Computed values

Zn in Fm3̄m | DFT-PBEsol | cell parameter a: 3.839 Å | theoretical density: 7.678 g/cm^3 | mean nearest-neighbour (NN) spacing: 2.714 Å | mean Zn–neighbor distance (12 nearest neighbors): 2.714 Å; vs measured: Zn (hcp, P63/mmc): density = 7100 kg/m³ (293 K)
W₃S₄Se₂ in Cm | rev-vdW-DF2 | cell parameter a: 12.78 Å | cell parameter along the b axis: 3.216 Å | cell length c: 9.761 Å | theoretical density: 8.194 g/cm^3 | mean nearest-neighbour (NN) spacing: 2.444 Å | lattice angle β of the conventional cell: 122.2 °
ZrVNi₄ in C2/m | DFT-PBEsol | cell parameter a: 8.309 Å | cell parameter along the b axis: 3.153 Å | cell length c: 6.176 Å | theoretical density: 8.274 g/cm^3 | mean nearest-neighbour (NN) spacing: 2.467 Å | lattice angle β of the conventional cell: 110.8 °
GaAl₃B₂N₆ in Cm | DFT-PBE | cell parameter a: 11.08 Å | cell parameter along the b axis: 2.926 Å | cell length c: 7.536 Å | theoretical density: 3.539 g/cm^3 | mean nearest-neighbour (NN) spacing: 1.698 Å | lattice angle β of the conventional cell: 100.1 °
BaPbTi₂O₆ in I4mm | DFT-PBEsol | cell parameter a: 5.556 Å | cell length c: 8.221 Å
MgSiP2 in R-3m | DFT-PBE | cell parameter a: 3.511 Å | cell length c: 18.82 Å | theoretical density: 2.834 g/cm^3 | mean nearest-neighbour (NN) spacing: 2.498 Å | shortest nearest-neighbor distance: 2.426 Å; vs measured: MgSiP2 (chalcopyrite, I-42d): density = 2.3 g/cm³ (298 K, X-ray)
Ge in P3̄m1, substitutional Si (Si_Ge), -2% (0001) epitaxial strain, dopant fraction 1/36 | DFT-PBE | cell parameter a: 3.983 Å | cell length c: 6.740 Å | mean dopant-site bond length (CN = 4): 2.426 Å | change in average atomic volume: -0.188 %
bcc Cr | DFT-PBEsol | cell parameter a: 2.814 Å | theoretical density: 7.747 g/cm^3 | mean nearest-neighbour (NN) spacing: 2.437 Å | shortest nearest-neighbor distance: 2.437 Å; vs measured: a = 2.885 Å (bcc), density = 7.1 g/cm³ (given as specific gravity)
body-centered cubic Nb | DFT-r2SCAN | cell parameter a: 3.305 Å; vs measured: a = 3.301 Å (bcc, 298 K)
Ge₁₅Si in Pm | DFT-PBE | cell parameter a: 7.022 Å | cell parameter along the b axis: 4.059 Å | cell length c: 13.31 Å
calcite LuBO₃, substitutional Si on the B site (Si_B), 1-in-6 replacement | DFT-PBE | cell parameter a: 4.973 Å | cell length c: 16.20 Å | mean dopant-site bond length (CN = 3): 1.648 Å | change in average atomic volume: 2.113 %
WMoSe₂Te₂ in P6̄m2, substitutional S on the Te site (S_Te), 1-in-8 replacement | rev-vdW-DF2 | cell parameter a: 3.387 Å | cell length c: 13.60 Å | mean dopant-site bond length (CN = 3): 2.404 Å | change in average atomic volume: -1.528 %